DFT results

Calculations on the (131) surface of La3Mg2Ag3In (space group Amm2) with r²SCAN yield a surface energy of 0.9 J/m².

Calculations on the (10-11) facet of ordered Hf0.5Zr1.5C (space group R-3m) with r²SCAN yield a surface energy of 2.3 J/m².

With r2SCAN+rVV10, we obtain for the (221) facet of CdY3O (space group Pm-3m) a surface energy of 1.4 J/m².

Calculations on the (331) surface of MgTe (space group F-43m) with r²SCAN (remark: may be polar) yield a surface energy of 0.6 J/m².

With r²SCAN, we obtain for the (001) surface of VNi2Ir (space group P4/mmm) a surface energy of 2.9 J/m².

With r²SCAN, we obtain for the (11-20) surface of MgZn4Te5 (space group P3m1) a surface energy of 0.3 J/m².

Calculations on the (001) facet of Zn3IrSr4 (space group Pmm2) with r²SCAN yield a surface energy of 0.3 J/m².

With r²SCAN, we obtain for the (110) facet of TiZnCu2Se4 (space group Pmn2_1) a surface energy of 0.3 J/m².

Calculations on the (100) surface of UMoSi (space group Pnma) with r²SCAN yield a surface energy of 2.2 J/m².

Calculations on the (102) facet of Si2H2S3 (space group P-42_1c) with r2SCAN+rVV10 yield a surface energy of 0.1 J/m².

With r²SCAN, we obtain for the (10-4) facet of LaKSiSe4 (space group P2_1) a surface energy of 0.2 J/m².

With r²SCAN, we obtain for the (103) facet of Co2ZrB2 (space group I4/mmm) (spin-paired calculation) a surface energy of 2.7 J/m².